| formula | space group | theory | result |
|---|---|---|---|
| Hf2GeSb3 | P-4m2 | r²SCAN | calculated band gap Eg 0.00 eV |
| S₄SnSr₃ | Pmm2 | r2SCAN+rVV10 | E_form -1.97 eV per atom |
| CsCdBr3 | P63/mmc | r2SCAN+rVV10 | elastic stiffness C11 33.8 GPa; elastic stiffness C12 11.9 GPa; elastic stiffness C13 7.8 GPa; elastic stiffness C33 38.2 GPa; elastic stiffness C44 1.3 GPa |
| FeIrNbNi | Pmmm | r²SCAN | mean atomic volume 13.4 Å³/atom |
| HfN₂Zn | I4₁/amd | r²SCAN | basal-plane hole effective mass 0.45 m_0; effective mass of holes in the c direction 1.6 m_0 |
| CaY2Cu | P4/mmm | r²SCAN | ε″ (interband, 3 eV) 4.6; ε″ (interband, 5 eV) 5.8 |
| Ag₂Br₇RbZn₂ | R32 | r2SCAN+rVV10 shifted to the HSE06 gap | static refractive index n(0) 1.66; electronic contribution to the dielectric constant 2.75; real refractive index (589 nm) 1.69; Δn (long-wavelength limit) 0.077; optical anisotropy Δn (589 nm) 0.089; Abbe number (νd) 25 |
| CuITe₂ | P2₁/c | r2SCAN+rVV10 | Vzz at the Cu nucleus -1.35 ×10²¹ V/m²; Cu-site field-gradient asymmetry parameter 0.93; absolute value of the nuclear quadrupole coupling constant of copper 7.16 MHz; maximum copper nuclear quadrupole resonance (NQR) frequency 4.06 MHz; Vzz at the I nucleus -16.4 ×10²¹ V/m²; I-site field-gradient asymmetry parameter 0.86 |